Calculated properties

When the (311) surface of Pt3Al (Pm-3m) (4.7 Å film) is calculated with HISS, the near-Fermi-level density of states (DOS, window half-width ≈ 0.2 eV) is 0.309 states/eV per atom.
We ran LAK on Si(P) in Ag3PSe4 (P-43n) (1 in 4) and found that its calculated widest band gap in the vicinity of the Fermi level is 0.738 eV and its calculated gap between the highest occupied and lowest unoccupied levels is 0.000 eV.
When Zn substituting for Co (site 2 of 6) in FeCo2Ni (P3m1) (16.7% Zn) is calculated with HSE12, the near-Fermi-level density of states (DOS, window half-width ≈ 0.4 eV) is 0.287 states/eV per atom, the near-E_F spin polarization is -29.40 %, the total magnetization of the cell is 23.21 Bohr magnetons and the maximum local spin moment is 3.406 Bohr magnetons.
When BeCd2Te3 (Cmc21) is calculated with PBEsol, the mean atomic volume is 29.3 A^3/atom.
We ran r2SCAN on SrRuZnP (P4/nmm) and found that its near-Fermi-level density of states (DOS, window half-width ≈ 0.4 eV) is 0.407 states/eV per atom.
We ran OFR2 on Mn3VCr3Ru (Pmmm) (remark: doubtful) and found that its mean atomic volume is 12.3 A^3/atom.
When the (110) surface of MoNiP (Pnma) (9.2 Å film) is calculated with vdW-DF2, the work function φ is 4.83 eV.
We ran PBEsol on the (11-20) surface of ZrNb2CrC4 (R3m) (7.9 Å film) and found that its near-Fermi-level density of states (DOS, window half-width ≈ 0.2 eV) is 0.414 states/eV per atom and its maximum local spin moment is 0.000 Bohr magnetons.